Simulation summary

With HSE06 on r²SCAN geometries, we obtain for an O atom (neighbours Ga at 1.81 Å (which has 4 O), Zn at 1.96 Å (4 O), Zn at 1.96 Å (4 O); 2.81 Å from the defect) at an O vacancy (charge 0; the missing O was bonded to 1 In, 1 Ga and 2 Zn; nearest metals In at 1.7 Å, Ga at 1.7 Å, Zn at 2.4 Å, Zn at 2.8 Å and In at 3.6 Å) in amorphous InGaZnO4 (a-InGaZnO4) (remark: such values missed their lab check; a learned potential made the glass) a quadrupole coupling C_Q of ¹⁷O of 5.13 MHz and a field-gradient asymmetry η of 0.76.

With PBE0-D3(BJ), we obtain for the gas-phase reaction SO2Cl2 → SO2Cl + Cl (remark: not checked against measurements) a bond dissociation enthalpy at 298 K of 250.9 kJ/mol and a reaction entropy at 298 K and 1 bar of 151 J/(mol K).

Calculations on the gas-phase ion-pair formation e⁻ + GeF4(NHMe2) → GeF3(NHMe2)⁺ + F⁻ + e⁻ with ωB97M-V//ωB97X-D3(BJ) (remark: not checked against measurements) yield a thermochemical threshold energy at 0 K of 8.45 eV.

With r²SCAN+rVV10, we obtain for the removal of one surface atom as Mo(g) on molybdenum (110) surface, bare before adsorption, with 1.2 × 10¹⁴ Cl atoms/cm² adsorbed (lateral cell area of 0.84 nm²) (remark: not checked against measurements; an upper bound) a removal energy (at the easiest site found, with any ligands taken from the surface) of 7.25 eV.

With scalar-relativistic MP2, we obtain for the selenium–strontium neutral-atom pair in isolation (lowest-energy state found, with respect to the isolated atoms) (remark: not checked against measurements) an interaction energy (0.35 Å apart) of 5592.6 eV, an interaction energy (0.4 Å apart) of 3877.9 eV, an interaction energy (0.45 Å apart) of 2776.3 eV, an interaction energy (0.5 Å apart) of 2062.1 eV, an interaction energy (0.6 Å apart) of 1128.6 eV and an interaction energy (0.7 Å apart) of 640.9 eV.

With r²SCAN, we obtain for BaNiSn3 (I4mm) (r2SCAN-relaxed structure) a mean Fermi velocity of 7.03 ×10⁵ m/s.

Calculations on the etch step Cl2(g) → Cl (on a further Si) + Cl (on a further Si), with the surface's Si-Si parted (the first reaction of Cl2 near the Si-Si back bond of (*Si)SiF3; once the site has reacted with 2 F2) on Si(100)-(2×1), with one F on each dimer atom (1.18 nm² cell) with transition-state theory on rev-vdW-DF2//r²SCAN+rVV10 (remark: r2SCAN+rVV10 missed its lab check on barriers; a lower path may exist; another bond may react more easily) yield a log10 of the rate of crossing the barrier in s⁻¹ (from the gas at 1 Torr, per free site, 25 °C) of -1.4, a log10 of the rate of crossing the barrier in s⁻¹ (from the gas at 1 Torr, per free site, 250 °C) of 0.2, a log10 of the rate of crossing the barrier in s⁻¹ (from the gas at 1 Torr, per free site, 600 °C) of 1.2, a log10 of the rate constant of crossing the barrier in s⁻¹ (from the adsorbed state, 25 °C) of 5.1 and a log10 of the rate constant of crossing the barrier in s⁻¹ (from the adsorbed state, 250 °C) of 7.9.

Calculations on the reaction O-H* + AsH3 → O-AsH2* + H2 on amorphous HfO2 surface with an OH density of 6.7 nm⁻² (lateral cell area: 1.19 nm²) with ωB97M-V//r²SCAN+rVV10 (remark: r2SCAN+rVV10 missed its lab check on barriers; a lower path may exist; one patch of a glass that a learned potential made) yield an activation barrier (from the adsorbed state) of 2.59 eV and a transition-state energy (relative to the separated reactants) of 2.01 eV.

Calculations on *AlCl3F → *AlCl2F + *Cl on RuAl(100) (Al-terminated) with rev-vdW-DF2 (remark: this method puts whole depositions too far uphill) yield a reaction energy (each species adsorbed separately) of 0.06 eV.

Calculations on slip by 1/2[1-11] on (110) in NiAl (Pm-3m) (under 2% tensile biaxial strain in the plane) with r²SCAN (remark: not checked against measurements) yield a unstable stacking fault energy (relaxed only along the normal) of 930 mJ/m², a fraction of the slip at the energy's maximum (relaxed only along the normal) of 0.6, a greatest restoring stress (relaxed only along the normal) of 10.19 GPa and a fault energy after the whole slip (relaxed only along the normal) of 815 mJ/m².

With r²SCAN+rVV10//rev-vdW-DF2, we obtain for the dissociation of adsorbed CHNH2 into adsorbed CNH2 and H on Cu(111) (remark: the same calculation in rev-vdW-DF2 missed its lab check) an activation barrier from the adsorbed reactant of 0.70 eV.

Calculations on a Mn-on-Mg substitution (Mn_Mg) in MgO (Fm-3m) (neutral charge state, spin magnetic moment 5 μ_B) with HSE06 (partly with r²SCAN force constants) + T-matrix (remark: not checked against measurements; leaves out scattering by the defect's spin or reorientation) yield a resonant phonon-scattering frequency of 5.8 THz.

With r²SCAN on r²SCAN+rVV10 geometries, we obtain for an isolated slab with 6 metal-atom layers built from bulk P42/nmc ZrO2 in the (001) orientation (indexing cell 3.6 Å × 3.6 Å × 5.2 Å, HF uptake of 1 per 26 Å² per side) (remark: not checked against measurements; the film left that phase as it relaxed, and what it became depends on the search) an excess energy per surface area (mean of both faces, relative to the crystal and free HF at 0 K) of -0.057 J/m², an energy relative to the bulk monoclinic (P21/c) phase and free HF at 0 K of 64.4 meV per cation and an energy change from the bare film (per HF taken up, negative if favorable) of -2.326 eV.

Calculations on the unimolecular decomposition of YCl2Br(g) to YClBr(g) and Cl(g) with CCSD(T)//ωB97X-D3(BJ) (remark: not checked against measurements) yield a bond dissociation energy at 0 K of 5.30 eV.

With DFT-LDA, we obtain for rock salt Al0.83Sc0.17N with Ga on 33.3% of the cation sites (stress-free, one quasi-random Al24Ga16Sc8N48 cell) (remark: the same calculation in r2SCAN+rVV10 missed its lab check) an energy relative to the wurtzite phase of 311.2 meV per formula unit.

Calculations on a Ga atom (bonded to 5 O at 1.83 to 2.20 Å) in non-crystalline In-Ga oxide of metal composition In:Ga = 1:1 (undefected host, quenched structure no. 3) with r²SCAN with semicore states (remark: such values missed their lab check; a learned potential made the glass) yield a quadrupole coupling C_Q of ⁷¹Ga of -19.3 MHz.

With optB86b-vdW, we obtain for anti-aligned bilayer SnSe2 under interlayer sliding (initial stacking AbC AcB, final stacking AbC BaC) (strain: +4% biaxial, stacking order: bottom → top, anions: uppercase) (remark: not checked against measurements; sensitive to the choice of valence shells) an interlayer binding energy of 22.48 meV/Å², a sliding barrier of 37.36 meV per unit cell, a sliding barrier per area of 2.718 meV/Å² and a peak interlayer shear stress of 600 MPa.

With r²SCAN-D4//ωB97X-D3(BJ), we obtain for the silylation channel of the gas-phase Rh(CH2CHCH2)(CO)2 + Si2H6 reaction leading to Rh(SiH3)(CO)2 + SiH3CH2CHCH2 (remark: not checked against measurements) a reaction enthalpy at 298 K of 72.2 kJ/mol.

Calculations on the reaction MoO2Br* → MoOBr* + O* on Si-terminated tetragonal MoSi2(112) with RPBE//rev-vdW-DF2 (remark: the surface itself rearranges) yield an activation barrier from the adsorbed reactant of 1.12 eV.

With PBEsol on r²SCAN+rVV10 geometries, we obtain for substitutional Al on the Zr site with a paired O vacancy at the 180° domain boundary on the (100) plane in polar Pca2₁ ZrO2 (with the tetragonal pattern reversed and the polar layers in register, charge +1, defect at (0, 0, 0) and (0.25, -0.25, -0.25) of the non-polar parent's cell, 3-fold O site, one defect per 51 Å² of wall, wall moving with oxygen crossing the cation plane) (remark: not checked against measurements) a barrier for the same area of wall without the defect of 0.086 eV.

With HSE06 ΔSCF on r²SCAN geometries, we obtain for an In atom (neighbours O at 2.05, 2.14 and 2.15 Å; H at 1.80 and 2.18 Å; nearest metal Zn at 3.25 Å; 1.8 Å from the defect) at an O vacancy holding two H (charge 0; as two H on metals; the missing O was bonded to 2 In and 1 Ga; nearest metals In at 1.8 Å, Ga at 2.1 Å, In at 2.4 Å, Ga at 3.1 Å and Zn at 3.4 Å) in amorphous In-Ga-Zn-O (In:Ga:Zn = 3:1:2) (remark: not checked against measurements; a learned potential made the glass; includes a lasting rearrangement of the glass) a core-level In 3d binding-energy shift (relative to its element's mean in the defect-free film) of 0.18 eV.

With RPBE//rev-vdW-DF2, we obtain for *SiHI3 → *SiHI2 + *I on CoSi2(111) (Si-terminated) (remark: the reactant is unbound in this method, so this means little) an activation barrier from the adsorbed reactant of 0.59 eV.

Calculations on nitrogen replacing one host atom in the outermost plane of the tungsten (100) surface (nitrogen relaxes away from the ideal site) with rev-vdW-DF2 (remark: this method missed its lab check on pure metals; metastable, as the impurity lies over 1 eV lower away from the site) yield a substitution energy (N taken from gaseous NH3 minus 3/2 H2, W returned to solid W) of -0.39 eV and a segregation energy (from the like site 4.6 Å deep, negative if this site is favored) of -3.16 eV.

With ωB97X-D3(BJ), we obtain for gaseous BO2⁻ (singlet, anion of: boron dioxide) a Hirshfeld charge on the B atom of 0.16 e and a Hirshfeld charge on each O atom of -0.58 e.

Calculations on an O atom (neighbours Zn at 1.95 Å (which has 3 O), In at 2.06 Å (4 O), In at 2.12 Å (5 O); 2.58 Å from the defect) at interstitial H (charge -1; as H on metal; nearest metals Zn at 1.6 Å, In at 2.1 Å, In at 2.3 Å, Zn at 2.6 Å and Zn at 3.1 Å) in non-crystalline In-Zn oxide of metal composition In:Zn = 1:1 with r²SCAN (remark: such values missed their lab check; a learned potential made the glass; usually not the lowest form at this charge; includes a lasting rearrangement of the glass) yield a quadrupole coupling C_Q of ¹⁷O of 4.42 MHz and a field-gradient asymmetry η of 0.16.

Calculations on gaseous TiH2Cl⁺ (triplet, rearranged, cation of: chlorodihydridotitanium) with ωB97X-D3(BJ) yield a zero-point energy of 0.404 eV.

Calculations on MgZn2-type ScRe2 (r2SCAN-relaxed structure) with HSE06 + Boltzmann transport with a constant mean free path (remark: not checked against measurements) yield a transverse orbital magnetoresistance Δρ/ρ (averaged over three axes, with field times mean free path at 100 T nm) of 1.3 %, a transverse orbital magnetoresistance Δρ/ρ (averaged over three axes, with field times mean free path at 1000 T nm) of 39 %, a longitudinal orbital magnetoresistance Δρ/ρ (averaged over three axes, with field times mean free path at 100 T nm) of 0.45 % and a longitudinal orbital magnetoresistance Δρ/ρ (averaged over three axes, with field times mean free path at 1000 T nm) of 9.4 %.

With r²SCAN+rVV10, we obtain for polar orthorhombic (Pca21) HfO2 with Al on 6.25% of the cation sites, Ce on 3.12% of the cation sites and compensating vacancies on 1.56% of the O sites (stress-free, one quasi-random Hf29Al2CeO63 cell, uniform polarization reversal with oxygen crossing the cation planes, through Pbcm) (remark: includes an atom's hop to another site) a volume per cation site (at the transition state) of 32.06 Å³ and a calculated band gap (at the transition state) of 2.0 eV.

With PBEsol ΔSCF on r²SCAN geometries, we obtain for a substitutional B atom complexed with a substitutional Sn atom (B_Ge–Sn_Ge) in diamond-cubic Ge (Fd-3m) (at the measured lattice, charge -1, atom: Ge with 3 Ge at 2.44 to 2.45 Å and 1 Sn at 2.61 Å, 2.6 Å from the defect) (remark: such values missed their lab check; one k-point can split like atoms by about 0.3 eV) a core-level Ge 2p binding-energy shift (relative to the perfect crystal) of -0.32 eV.

Calculations on a N-on-O substitution complexed with a N-on-O substitution (N_O–N_O) in bixbyite In2O3 (charge +1, spin 1/2, about C2 symmetry, nucleus: N with 1 N at 1.40 Å and 3 In at 2.22 to 2.30 Å, part of the defect and with the most spin, mean of 2 alike) with HSE yield a principal ¹⁴N hyperfine value (smallest in size) of -3.84 MHz, a principal ¹⁴N hyperfine value (middle in size) of -5.93 MHz, a principal ¹⁴N hyperfine value (largest in size) of 63.8 MHz and a core-polarization part of the isotropic ¹⁴N hyperfine coupling of -23.3 MHz.

Calculations on C_ad on the Si-terminated surface of (210)-oriented TiSi (cell edges b < c < a) with r²SCAN+rVV10//rev-vdW-DF2 (remark: the same calculation in rev-vdW-DF2 missed its lab check; the surface itself rearranges) yield a formation energy (against CH4(g) and H2(g)) of 2.46 eV.

With LAK on r²SCAN geometries, we obtain for an O atom (bonded to 1 In and 2 Ga; 3.29 Å from the defect) at an O vacancy (charge 0; the missing O was bonded to 4 In; nearest metals In at 1.9 Å, In at 2.1 Å, In at 2.2 Å, Ga at 3.3 Å and In at 3.6 Å) in non-crystalline In-Ga oxide of metal composition In:Ga = 1:2 (remark: such values missed their lab check; a learned potential made the glass) a quadrupole coupling C_Q of ¹⁷O of 4.75 MHz.